Calculated properties

r²SCAN run on BaSr2Ge4 (space group Immm, No. 71) finished: imaginary dielectric function ε_2 (interband only) at 3 eV = 13, imaginary dielectric function ε_2 (interband only) at 5 eV = 6.8
r²SCAN run on V5Ru6Pt (space group Immm, No. 71) finished: imaginary dielectric function ε_2 (interband only) at 3 eV = 36, imaginary dielectric function ε_2 (interband only) at 5 eV = 9.7
r²SCAN run on SrRuRhB2 (space group I-4m2, No. 119) finished: imaginary dielectric function ε_2 (interband only) at 0.5 eV = 0.20, imaginary dielectric function ε_2 (interband only) at 0.75 eV = 0.14, imaginary dielectric function ε_2 (interband only) at 1 eV = 3.8, imaginary dielectric function ε_2 (interband only) at 1.25 eV = 6.3, imaginary dielectric function ε_2 (interband only) at 1.5 eV = 5.0, imaginary dielectric function ε_2 (interband only) at 2 eV = 10
r²SCAN run on Hf3NbB4 (space group Amm2, No. 38) finished: imaginary dielectric function ε_2 (interband only) at 0.5 eV = 18, imaginary dielectric function ε_2 (interband only) at 0.75 eV = 15, imaginary dielectric function ε_2 (interband only) at 1 eV = 13, imaginary dielectric function ε_2 (interband only) at 1.25 eV = 13, imaginary dielectric function ε_2 (interband only) at 1.5 eV = 13, imaginary dielectric function ε_2 (interband only) at 2 eV = 18
r²SCAN run on Ta3Nb2Al (space group Cmmm, No. 65) finished: imaginary dielectric function ε_2 (interband only) at 3 eV = 15, imaginary dielectric function ε_2 (interband only) at 5 eV = 14
r²SCAN run on La2AlGe2 (space group C2/m) finished: imaginary dielectric function ε_2 (interband only) at 0.5 eV = 47, imaginary dielectric function ε_2 (interband only) at 0.75 eV = 33, imaginary dielectric function ε_2 (interband only) at 1 eV = 24, imaginary dielectric function ε_2 (interband only) at 1.25 eV = 21, imaginary dielectric function ε_2 (interband only) at 1.5 eV = 19, imaginary dielectric function ε_2 (interband only) at 2 eV = 18
r2SCAN+rVV10 run on Ba2Pd3AuSb4 (space group P-4m2, No. 115) finished: imaginary dielectric function ε_2 (interband only) at 3 eV = 8.6, imaginary dielectric function ε_2 (interband only) at 5 eV = 7.6
r²SCAN run on La3Cu2Al3 (space group Cmcm, No. 63) finished: imaginary dielectric function ε_2 (interband only) at 0.5 eV = 64, imaginary dielectric function ε_2 (interband only) at 0.75 eV = 47, imaginary dielectric function ε_2 (interband only) at 1 eV = 42, imaginary dielectric function ε_2 (interband only) at 1.25 eV = 35, imaginary dielectric function ε_2 (interband only) at 1.5 eV = 28, imaginary dielectric function ε_2 (interband only) at 2 eV = 23